When fluorite-type AuGa₂ is calculated with the relaxation of a second structure type (r2SCAN), the Eg^DFT (rutile phase) is 0.00 eV.

When cubic IrSn₂ [Fm3̄m] is calculated with the relaxation of a second structure type (r2SCAN), the Eg^DFT (rutile phase) is 0.00 eV.